Within r2SCAN, tetragonal barium peroxide is found to have a min. optical phonon freq. at Γ (imag. as negative) of 169.2 cm^-1.

Within r2SCAN, orthorhombic ordered Sn0.125Ge0.625Si0.25 [Cmm2] is found to have a min. optical phonon freq. at Γ (imag. as negative) of 73.31 cm^-1.